## C₆H₁₁NO₅ (P1, triclinic), +1% [010] uniaxial strain
r²SCAN+D3(BJ) results
largest N–ligand distance in the first coordination shell: 1.052 angstrom
average strain perpendicular to the loading direction: -0.258 %

## C₁₀H₉N₃ (P1̄, triclinic), P = 2 GPa
HSE06+D3 results
largest N–ligand distance in the first coordination shell: 1.448 angstrom
ΔV/V0: -11.83 %

## ordered Sc₀.₇₅Al₀.₂₅N (P2/m, monoclinic), ε_biax = +1.5% in the (100) plane
r2SCAN meta-GGA results
largest N–ligand distance in the first coordination shell: 2.291 angstrom
strain perpendicular to the (100) plane: -0.816 %

## C₁₂H₁₂N₂Te₂ (P1̄, triclinic), +3% [001] uniaxial strain
r²SCAN+D3(BJ) results
largest N–ligand distance in the first coordination shell: 1.339 angstrom
average strain perpendicular to the loading direction: -0.992 %

## Ca₃NP₂Y (Immm, orthorhombic), +1.5% [001] uniaxial strain
r2SCAN meta-GGA results
largest N–ligand distance in the first coordination shell: 2.584 angstrom
average strain perpendicular to the loading direction: -0.241 %

## CH₇N₇O₄ (Pc, monoclinic), P = 1.5 GPa
HSE06+D3 results
largest N–ligand distance in the first coordination shell: 1.359 angstrom
ΔV/V0: -6.732 %

## C4H5N3O2 (P1), +1.5% uniaxial strain along [100]
HSE06+D3 results
largest N–ligand distance in the first coordination shell: 1.450 angstrom

## C₈H₉NSe (P1̄, triclinic), ε_biax = +0.75% in the (001) plane
rVV10 results
largest N–ligand distance in the first coordination shell: 1.040 angstrom
strain perpendicular to the (001) plane: -1.356 %

## C10H16N4O4 (P21/c), at 1 GPa
r²SCAN+D3(BJ) results
largest N–ligand distance in the first coordination shell: 1.154 angstrom
ΔV/V0: -4.560 %

## C22H14N2 (P21/c), at 4.5 GPa
r²SCAN+D3(BJ) results
largest N–ligand distance in the first coordination shell: 1.010 angstrom
ΔV/V0: -15.13 %

## C14H10N4O4 (P-1), at 0.5 GPa
HSE06+D3 results
largest N–ligand distance in the first coordination shell: 1.334 angstrom
ΔV/V0: -3.973 %

## N₆ScTi₅ (C2/m, monoclinic), P = 8 GPa
r2SCAN meta-GGA results
largest N–ligand distance in the first coordination shell: 2.159 angstrom
ΔV/V0: -2.682 %

## B₃Ga₂N₅ (Cm, monoclinic), ε_biax = +0.75% in the (010) plane
HSE06 hybrid DFT results
largest N–ligand distance in the first coordination shell: 1.689 angstrom
strain perpendicular to the (010) plane: -0.315 %

## C6H5FN2 (P-1), at 3 GPa
r²SCAN+D3(BJ) results
largest N–ligand distance in the first coordination shell: 1.407 angstrom
ΔV/V0: -14.14 %